{"compound": "La6CoIn2Ga", "space_group": "R-3", "method": "r²SCAN", "Bader partial charge averaged over La sites [e]": 0.87, "Bader partial charge averaged over Co sites [e]": -1.16, "Bader partial charge averaged over In sites [e]": -1.32, "Bader partial charge averaged over Ga sites [e]": -1.41}
{"compound": "Zr2MnSi2", "space_group": "C2/m", "method": "r²SCAN", "Bader partial charge averaged over Zr sites [e]": 1.37, "Bader partial charge averaged over Mn sites [e]": 0.00, "Bader partial charge averaged over Si sites [e]": -1.38}